First-principles data

Compound	Space group	experiment	Method	Bulk modulus [GPa]
Pb4HgTeSe4	I4/m	-	GFN1-xTB (tight binding)	82
MgCd2ZnO4	R3m	-	MACE-MPA-0 (machine-learned potential)	100
osmium palladium phosphide OsPdP	F-43m	-	PET-OMat-S (machine-learned potential)	223
Pb2CdSe2Te	P3m1	-	PBEsol	55
intermetallic Pt9CdIn2	P-3m1	-	PBEsol	228
sodium thallium cadmium telluride NaTlCdTe2	C2/m	-	r2SCAN	21
aluminum nitride	R3m	AlN (wurtzite, P63mc): bulk modulus 210 GPa (300 K, adiabatic, derived from single-crystal stiffnesses)	PBEsol	202
intermetallic LaAuAl	Imm2	-	PBEsol	78
ordered Ba0.5Sr0.5Si2	F-43m	-	HSE06	31
intermetallic MgYIr2Ga2	P-3m1	-	PET-OMat-S (machine-learned potential)	105
LuCuNO	P4/mmm	-	PET-OMat-S (machine-learned potential)	164
ullmannite-type IrBiTe	-	-	PBEsol	126